| crystal | symmetry | theory | result |
|---|---|---|---|
| LiSbS₂ | Fd-3m | r2SCAN | minimum directional electron effective mass 0.40 m_0; heaviest principal electron mass 0.40 m_0; electron DOS mass 2.50 m_0; splitting between the lowest and next conduction bands at the conduction band minimum 0.49 eV; minimum CB to CB+1 separation ΔE_min around the CBM 0.00 eV; effective hole mass mh* along the direction of smallest mass 1.18 m_0 |
| BaZnO₂ | P3₁21 | PBE | minimum directional electron effective mass 0.36 m_0; heaviest principal electron mass 0.40 m_0; electron DOS mass 0.38 m_0; splitting between the lowest and next conduction bands at the conduction band minimum 1.94 eV; minimum CB to CB+1 separation ΔE_min around the CBM 1.78 eV; effective hole mass mh* along the direction of smallest mass 5.33 m_0 |
| Rb₃Au₃Sb₂ | R-3m | r2SCAN | minimum directional electron effective mass 0.29 m_0; heaviest principal electron mass 1.34 m_0; electron DOS mass 0.516 m_0; splitting between the lowest and next conduction bands at the conduction band minimum 0.66 eV; effective hole mass mh* along the direction of smallest mass 0.355 m_0; hole effective mass in the heaviest direction 0.808 m_0 |
| CaGeN₂ | Pna2₁ | PBEsol | minimum directional electron effective mass 0.29 m_0; heaviest principal electron mass 0.39 m_0; electron DOS mass 0.32 m_0; splitting between the lowest and next conduction bands at the conduction band minimum 1.11 eV; minimum CB to CB+1 separation ΔE_min around the CBM 0.92 eV; effective hole mass mh* along the direction of smallest mass 1.90 m_0 |